1. orthorhombic AlInAgZr [Pmmm, no. 47]: r²SCAN+SOC calculated band gap 0.0 eV
2. tetragonal IrPrSi [P4/nmm, no. 129]: PET-OMat-S (machine-learned potential) lowest optical phonon at the zone centre (negative if imaginary) 106.3 cm⁻¹
3. trigonal Ti3ZrS7Se [P3m1, no. 156]: optB88-vdW volume 20 Å³ per atom
4. cubic Fe4TiMg [F-43m, no. 216]: DFT (PBEsol) (remark: doubtful) calculated band gap 0.0 eV